First-principles data

Crystal	Case	Theory	Remark	E_seg vs. substitutional solute in bulk W (E_seg < 0: segregation favored) [eV]
Ag at the Σ5 (210)[001] symmetric tilt grain boundary in bcc W	substituting on the most open W site, one solute atom per 0.90 nm²	r²SCAN	this method missed its lab check	-1.49